Calculations on P on N's site in wurtzite AlN in P63mc (charge +1, spin 1/2, about C3v symmetry, nucleus: Al with 3 N at 1.85 Å and 1 P at 2.42 Å, 2.42 Å from the atom with the most spin) with r2SCAN on HSE06 geometries yield an e²qQ/h of ²⁷Al of 18.8 MHz and a net unpaired spin inside the atomic Voronoi polyhedron of 0.069 electrons. Calculations on a F atom occupying an O lattice site in theta-Al2O3 (charge 0, spin 1/2, on the O site with 3 Al at a mean 1.79 Å, about Cs symmetry, nucleus: Al with 3 O at 1.75 to 1.81 Å and 1 F at 1.97 Å, with the most spin, mean of 2 alike) with PBEsol on HSE06 geometries (remark: this charge is never the stable one) yield an e²qQ/h of ²⁷Al of 15.9 MHz and a net unpaired spin inside the atomic Voronoi polyhedron of 0.261 electrons.